Formula  Space group  System  Functional  Result
NbP (niobium phosphide)  F-43m  -  PET-OMAD-S (machine-learned potential)  atomic volume 21.1 Å^3/atom
Ba2S3  I41md  -  HSE06@PBE  calculated E_gap 2.55 eV
In2SSeTe  -  nanosheet  HSE03  calculated E_gap 0.00 eV
In5PAs2Sb2  Imm2  -  DFT-PBE  atomic volume 31.5 Å^3/atom